Pb3MgSe4 (space group P4/mmm)
functional: DFT-HSE06
lowest optical-branch frequency at the BZ center (negative for an imaginary mode): -100.4 1/cm